First-principles data

With transition-state theory on r2SCAN+rVV10 (no better than guessing on published processes), we obtain for the initial uptake of tetrakis(dimethylamido)hafnium after the inhibitor (dimethylamino)trimethylsilane (100 Pa; a layer with a one-molecule gap in each cell wherever it stays) on W(110) (bare) versus the hydroxylated monoclinic ZrO2(-111) surface (4.5 bridging OH groups per nm²) (precursor at 10 Pa) (remark: this method missed its lab check on sticking probabilities; first steps on ideal surfaces, not a film's selectivity; this approach missed its lab check on selectivity; uptake on W(110) may be too high) a log10 of the uptake rate on W(110) over that on ZrO2 (150 °C) of 5.7.
With HSE06-D3(BJ)//r2SCAN+rVV10, we obtain for an inhibitor layer of phenylphosphonic acid (bound by PhPO3H2 + OH* → PC6H6O3* + H2O) on amorphous SiO2 with 4.1 OH per nm² (1.45 nm² cell) (remark: r2SCAN+rVV10 missed its lab check on layers' densities and losses; one patch of a glass that a learned potential made; the slab has a lower form) a reaction energy per added molecule (from 0 to 0.7 per nm²) of -1.08 eV, a reaction energy per added molecule (from 0.7 to 1.4 per nm²) of -0.86 eV, a reaction energy per added molecule (from 1.4 to 2.1 per nm²) of -1.56 eV, a reaction energy per added molecule (from 2.1 to 2.8 per nm²) of -0.55 eV, a reaction energy per added molecule (from 2.8 to 3.4 per nm²) of -0.46 eV and a reaction energy per added molecule (from 3.4 to 4.1 per nm²) of -0.01 eV.
With PBEsol, we obtain for yttrium-doped ZrO2 in the polar Pca2_1 phase, Y on 6.25% of cation sites with compensating V_O on 1.56% of O sites ((111) film at 0% biaxial strain, one quasi-random Zr30Y2O63 cell) (remark: not checked against measurements) a lattice constant a of 5.260 Å, a lattice constant b of 5.067 Å and a lattice constant c of 5.105 Å.
With ωB97M-V//ωB97X-D3(BJ), we obtain for gaseous BF(OH)2 (name: fluorodihydroxyborane) (remark: not checked against measurements) a vertical ionization energy of 12.67 eV and an adiabatic ionization energy of 12.15 eV.
With HSE06 on r2SCAN geometries, we obtain for an H atom (of a hydroxyl; nearest O at 0.976 and 2.22 Å; its O has In at 2.13 Å (which has 5 O), Zn at 2.16 Å (4 O), In at 2.22 Å (5 O)) at interstitial H (charge +1; as a hydroxyl; nearest metals In at 2.6 Å, In at 2.7 Å, Zn at 2.9 Å, In at 3.2 Å and In at 3.3 Å) in amorphous In-Ga-Zn oxide (In:Ga:Zn = 4:2:3) (remark: such values missed their lab check, which had only other elements; a learned potential made the glass) a quadrupole coupling C_Q of ²H of 0.270 MHz and a field-gradient asymmetry η of 0.04.
Calculations on the gas-phase dissociation GaMeI2⁺ → GaMeI + I⁺ with ωB97M-V//ωB97X-D3(BJ) (remark: not checked against measurements) yield a dissociation energy at 0 K of 4.33 eV.
Calculations on an O atom (neighbours In at 2.06 Å (which has 5 O), In at 2.10 Å (6 O), In at 2.11 Å (5 O)) in amorphous indium gallium zinc oxide with an atomic ratio of In:Ga:Zn = 10:1:1 (defect-free, quenched sample 1, 1 eV broadening, energy scale calibrated to ZnO's measured peak) with r2SCAN with half a core hole (remark: such values missed their lab check; a learned potential made the glass) yield an onset of the O K-edge absorption (where the cross-section reaches 0.25 Mb) of 531.38 eV, a centroid of the O K-edge absorption (over 528 to 548 eV) of 538.37 eV, a peak energy of the O K-edge absorption (1st of 3 peaks) of 533.0 eV, a peak energy of the O K-edge absorption (2nd of 3 peaks) of 534.7 eV and a peak energy of the O K-edge absorption (3rd of 3 peaks) of 537.8 eV.
With RPBE on rescaled r2SCAN geometries, we obtain for a self-supporting film (orientation (100), thickness 1.02 nm) of Al3Sc (space group No. 221) (5 atomic layers, both faces Al-terminated, with 6 Cl atoms/nm² adsorbed in an ordered layer on the top face, 300 K, current along [011]) (remark: not checked against measurements) a ballistic conductance per width of 5.52 G₀/nm, a ballistic conductance per cross-sectional area of 0.414 ×10¹⁵ S/m², a ratio to the bulk's ballistic conductance per area of 0.737, a ratio to the bulk's conductivity (at the same constant relaxation time) of 0.586 and a ratio to the clean film's ballistic conductance (along the same crystal direction) of 0.766.
Calculations on the product complex of the gas-phase protolysis Rh(cod)Cp + N2H4 → Rh(NH2NH)(cod) + CpH (singlet; cod: 1,5-cyclooctadiene) with ωB97X-D3(BJ) yield a Rh-C distance (bond that the reaction breaks) of 2.22 Å, a Rh-C Mayer bond order (bond that the reaction breaks) of 1.05, a H-N distance (bond that the reaction breaks) of 2.61 Å, a H-N Mayer bond order (bond that the reaction breaks) of 0.00, a Rh-N distance (bond that the reaction forms) of 2.00 Å and a Rh-N Mayer bond order (bond that the reaction forms) of 1.14.
Calculations on Co hopping between interstitial positions in rutile SnO2 (space group No. 136) (path: the lowest for long-range travel along one line, charge +2) with HSE06 (remark: not checked against measurements) yield a migration barrier of 0.24 eV and a migration volume (positive if pressure raises the barrier) of 1.7 Å³.
With r2SCAN, we obtain for a Ga atom (neighbours O at 1.81, 1.83, 1.84 and 1.87 Å; nearest metal Zn at 2.71 Å) in low-density non-crystalline InGaZnO4 (mass density 5.24 g/cm³) (defect-free, quenched sample 4) (remark: not checked against measurements; a learned potential made the glass) an initial-state Ga 1s binding-energy shift (relative to its element's mean in the defect-free film) of -0.05 eV.
With r2SCAN, we obtain for monoclinic (P21/c) ZrO2 with Sc on 6.25% of the cation sites and V on 6.25% of the cation sites (stress-free, one quasi-random Zr28Sc2V2O64 cell) a mean static permittivity (at fixed strain) of 21.9, a lowest principal static permittivity (at fixed strain) of 16.9, a middle principal static permittivity (at fixed strain) of 23.3 and a highest principal static permittivity (at fixed strain) of 25.5.
Calculations on a surface Si atom (bonded to 3 Co and 3 Si, and to Ga of the adsorbate; level with the adsorbate-free surface's top heavy atom) beside reacted GaEt3 (split into C4H10Ga (on Co and Si) and C2H5 (on Si)) on CoSi2(111) (bare, Si-Co-Si termination) (coverage 0.91 per nm²) with r2SCAN ΔSCF on r2SCAN+rVV10 geometries (remark: its lab check passed, but had no case like this; other products may be lower) yield a core-level Si 2p3/2 binding energy (from the Fermi level, calibrated to one measured line) of 98.63 eV, a core-level Si 2p3/2 binding-energy shift (relative to the substrate's own line) of -0.76 eV, an initial-state part of the Si 2p3/2 shift (relative to the substrate's own line) of -0.52 eV and a final-state (screening) part of the Si 2p3/2 shift (relative to the substrate's own line) of -0.24 eV.
Calculations on the dissociation of gaseous W(C2H4)(CO)4 into W(CO)4 and C2H4 with PBE0-D3(BJ)//ωB97X-D3(BJ) (remark: not checked against measurements) yield a bond dissociation energy at 0 K of 1.81 eV.
With HSE06, we obtain for nitrogen incorporated in place of oxygen in an amorphous oxide of In, Ga and Zn in the atomic ratio 3:1:2 (at an O site originally bonded to Ga at 1.80 Å, In at 2.07 Å, In at 2.24 Å) (remark: a learned potential made the glass; not checked against measurements, and a related check on crystals missed; a single hole may be bound too weakly; one site in one model) an effective correlation energy U of -0.39 eV.
With a mean-field microkinetic model on RPBE//rev-vdW-DF2 (worse than guessing on published processes), we obtain for the (EtCp)Ir(CHD)/H2 thermal ALD process for Ir on Ir(111) (doses: 10 Pa for 2 s then 100 Pa for 10 s, with 5 s purges, chd: 1,3-cyclohexadiene) (remark: this model missed its lab check; the model has no sink for the precursor's carbon, so any that stays limits growth; no growth of Ir; that may be false, as this functional puts deposition too far uphill) a net Ir growth per cycle (100 °C) of 0.00 atoms/nm², a net Ir growth per cycle (200 °C) of 0.00 atoms/nm², a net Ir growth per cycle (300 °C) of 0.00 atoms/nm² and a net Ir growth per cycle (400 °C) of 0.00 atoms/nm².